First-principles data

According to DFT (PBE), hexagonal tungsten trioxide [P6/mmm] has an elastic stiffness constant C<sub>33</sub> of 586.4 GPa, an elastic stiffness constant C<sub>44</sub> of 57.51 GPa, an isotropic Poisson ratio (VRH) of 0.241, a polycrystalline longitudinal sound velocity of 7.266 km s⁻¹, a transverse sound velocity v<sub>t</sub> of the polycrystalline aggregate of 4.247 km s⁻¹ and an elastic Debye temperature θ<sub>D</sub> of 564.7 K. In the lab, WO3 (phase not stated) shows a Debye temperature of 380 K (1 to 55 K, calorimetric, heat capacity).
According to DFT (PBE), GaN<sub>2</sub>Y [P3m1] has an elastic stiffness constant C<sub>33</sub> of 173.6 GPa, an elastic stiffness constant C<sub>44</sub> of 31.25 GPa, an isotropic Poisson ratio (VRH) of 0.356, a polycrystalline longitudinal sound velocity of 5.741 km s⁻¹, a transverse sound velocity v<sub>t</sub> of the polycrystalline aggregate of 2.711 km s⁻¹ and an elastic Debye temperature θ<sub>D</sub> of 367.1 K.
At the DFT (PBEsol) level, titanium dioxide [P3<sub>2</sub>21] shows an elastic stiffness constant C<sub>33</sub> of 64.59 GPa, an elastic stiffness constant C<sub>44</sub> of 7.98 GPa, an isotropic Poisson ratio (VRH) of 0.362, a polycrystalline longitudinal sound velocity of 5.178 km s⁻¹, a transverse sound velocity v<sub>t</sub> of the polycrystalline aggregate of 2.406 km s⁻¹ and an elastic Debye temperature θ<sub>D</sub> of 299.1 K. Experiment gives TiO2 (phase not stated) a Debye temperature of 782 K. Experiment gives TiO2 (rutile, P42/mnm) a Poisson's ratio of 0.27 (ceramic, fully dense), a longitudinal speed of sound of 9.2 km/s (single crystal, 298 K, Hill average from single-crystal constants, Brillouin scattering) and a transverse speed of sound of 5.04 km/s (isotropic polycrystalline average).
According to PBE+D3(BJ), MgSnN2 [P3m1] (on the lattice of MgGeN2) has an elastic stiffness constant C<sub>33</sub> of 312.0 GPa, an elastic stiffness constant C<sub>44</sub> of 24.79 GPa, an isotropic Poisson ratio (VRH) of 0.406, a polycrystalline longitudinal sound velocity of 6.964 km s⁻¹, a transverse sound velocity v<sub>t</sub> of the polycrystalline aggregate of 2.771 km s⁻¹ and an elastic Debye temperature θ<sub>D</sub> of 405.1 K.
At the DFT (PBE) level, CuHgSTe [P-4m2] shows an elastic stiffness constant C<sub>33</sub> of 76.46 GPa, an elastic stiffness constant C<sub>44</sub> of 10.53 GPa, an isotropic Poisson ratio (VRH) of 0.401, a polycrystalline longitudinal sound velocity of 3.127 km s⁻¹, a transverse sound velocity v<sub>t</sub> of the polycrystalline aggregate of 1.270 km s⁻¹ and an elastic Debye temperature θ<sub>D</sub> of 144.8 K.
According to BLYP, CaZrP2 [R-3m] has an elastic stiffness constant C<sub>33</sub> of 130.7 GPa, an elastic stiffness constant C<sub>44</sub> of 56.68 GPa, an isotropic Poisson ratio (VRH) of 0.221, a polycrystalline longitudinal sound velocity of 6.299 km s⁻¹, a transverse sound velocity v<sub>t</sub> of the polycrystalline aggregate of 3.769 km s⁻¹ and an elastic Debye temperature θ<sub>D</sub> of 441.4 K.
At the DFT-LDA level, Ga<sub>2</sub>Se<sub>2</sub>Te [R-3m] shows an elastic stiffness constant C<sub>33</sub> of 35.77 GPa and an elastic stiffness constant C<sub>44</sub> of 9.88 GPa.
At the PBE+D3 level, ordered GaSe<sub>0.5</sub>S<sub>0.5</sub> [P-6m2] shows an elastic stiffness constant C<sub>33</sub> of 55.08 GPa, an elastic stiffness constant C<sub>44</sub> of 12.41 GPa and an isotropic Poisson ratio (VRH) of 0.237.
According to PBE+D3(BJ), InSbCl3I3 [P3] has an elastic stiffness constant C<sub>33</sub> of 15.30 GPa, an elastic stiffness constant C<sub>44</sub> of 2.91 GPa and an isotropic Poisson ratio (VRH) of 0.277.
At the DFT (PBE) level, Cl<sub>6</sub>SiZn [R-3] shows an elastic stiffness constant C<sub>33</sub> of 80.02 GPa, an elastic stiffness constant C<sub>44</sub> of 14.25 GPa, an isotropic Poisson ratio (VRH) of 0.287, a polycrystalline longitudinal sound velocity of 4.153 km s⁻¹, a transverse sound velocity v<sub>t</sub> of the polycrystalline aggregate of 2.268 km s⁻¹ and an elastic Debye temperature θ<sub>D</sub> of 270.7 K.
At the r2SCAN meta-GGA level, Cd<sub>4</sub>O<sub>4</sub>SbY [P4/mmm] shows an elastic stiffness constant C<sub>33</sub> of 122.7 GPa, an elastic stiffness constant C<sub>44</sub> of 33.46 GPa, an isotropic Poisson ratio (VRH) of 0.332, a polycrystalline longitudinal sound velocity of 4.425 km s⁻¹, a transverse sound velocity v<sub>t</sub> of the polycrystalline aggregate of 2.220 km s⁻¹ and an elastic Debye temperature θ<sub>D</sub> of 283.4 K.
According to DFT (PBEsol), magnesium germanium nitride [R3m] has an elastic stiffness constant C<sub>33</sub> of 304.6 GPa, an elastic stiffness constant C<sub>44</sub> of 51.93 GPa, an isotropic Poisson ratio (VRH) of 0.285, a polycrystalline longitudinal sound velocity of 7.328 km s⁻¹, a transverse sound velocity v<sub>t</sub> of the polycrystalline aggregate of 4.018 km s⁻¹ and an elastic Debye temperature θ<sub>D</sub> of 583.1 K.